Simulation summary

amorphous In-Zn mixed oxide with a molar In-to-Zn ratio of 1:3, O atom (bonded to 3 In and 1 Zn; 3.33 Å from the defect) at interstitial H (charge +1; as a hydroxyl; nearest metals Zn at 2.5 Å, Zn at 2.5 Å, Zn at 2.5 Å, Zn at 2.6 Å and Zn at 2.7 Å) / DFT-r2SCAN (remark: such values missed their lab check; a learned potential made the glass) / ¹⁷O quadrupole coupling constant (C_Q): -2.14 MHz / quadrupolar asymmetry parameter ηQ: 0.87
gaseous carbon dioxide (CO2), O atom (bonded to C; one of 2 alike), isolated molecule / r2SCAN ΔSCF on r2SCAN+rVV10 geometries / O 1s XPS binding energy on the vacuum scale with single-line experimental calibration: 541.44 eV / O 1s binding energy shift relative to O bonded to 2 H in gas-phase H2O: 1.54 eV / initial-state term of ΔEB(O 1s) relative to O attached to 2 H in H2O gas: 2.16 eV / final-state effect on the O 1s core-electron binding energy shift from O bonded to 2 H in gaseous H2O: -0.62 eV
wurtzite GaN, Mn–vacancy complex (Mn_Ga–V_Ga), net spin 3 μB at charge -2 and 4 μB at charge -3 / HISS (remark: a lower electronic state was found; such values missed their lab check) / Franck–Condon energy EFC in final charge state -2, from the ground-state geometry of initial charge state -3: 0.67 eV / Huang–Rhys factor in charge state -2, starting from the geometry of charge state -3: 13 / effective phonon energy ħΩ in charge state -2, along the -2/-3 configuration coordinate: 48 meV / Franck–Condon energy EFC in final charge state -3, from the ground-state geometry of initial charge state -2: 0.68 eV / Huang–Rhys factor in charge state -3, starting from the geometry of charge state -2: 13 / effective phonon energy ħΩ in charge state -3, along the -2/-3 configuration coordinate: 46 meV
[Si(C6H4O2)(OH)3]- in aqueous media, trigonal bipyramidal, singlet, ligand bound by 2 phenolic O; ligand, in any protonation state: catecholate / B3LYP-D4/C-PCM with 12 explicit outer waters / mean bond length from Si to the ligand's phenolic O: 1.791 Å / average Si–OH bond length: 1.693 Å / number of hydrogen bonds accepted from the solute by outer-shell water molecules: 3 / number of hydrogen bonds donated to the solute by outer-shell water molecules: 7
gas-phase reaction RhF3 + SiH4 → RhHF2 + SiH3F / ωB97M-V//PBE0-D3(BJ) (remark: not checked against measurements; unsure, as CCSD(T) disagrees) / reaction enthalpy change, ΔH_rxn (298 K): -204.4 kJ mol⁻¹ / reaction Gibbs free energy at 298 K and 1 bar: -207 kJ mol⁻¹ / reaction Gibbs free energy at 500 K and 1 bar: -209 kJ mol⁻¹ / reaction Gibbs free energy at 700 K and 1 bar: -211 kJ mol⁻¹
N2O/hydroxylated bixbyite Y2O3(111), bridging OH density 3.1 nm⁻², coverage 0.52 per nm², intact / RPBE-D3//r2SCAN+rVV10 (remark: not checked against measurements) / binding energy to the surface (negative if bound): -0.18 eV
antipolar orthorhombic Pbca ZrO2 with a strontium cation fraction of 3.12% and a compensating oxygen-vacancy concentration of 1.56% of O sites, clamped to the polar phase's (111) plane at -2% biaxial strain, in its own lowest orientation, one quasi-random Zr31SrO63 cell / DFT (LDA) (remark: not checked against measurements) / shortest edge length of the pseudo-cubic unit cell: 4.967 Å / intermediate edge length of the pseudocubic cell: 5.025 Å / longest pseudocubic lattice constant: 5.181 Å
diamond cubic Si (Fd-3m), interstitial Hf, charge +1, spin 3/2, about Td symmetry, nucleus: Si with 4 Si at 2.32 to 2.35 Å, 4.84 Å from the atom with the most spin, mean of 4 alike / DFT-HSE06 (remark: the isotropic part lacks core polarization) / eigenvalue of A(²⁹Si) closest to zero: -8.28 MHz / ²⁹Si hyperfine parameter A2 (principal values ordered by magnitude): -8.28 MHz / ²⁹Si principal hyperfine coupling constant of largest magnitude: -9.11 MHz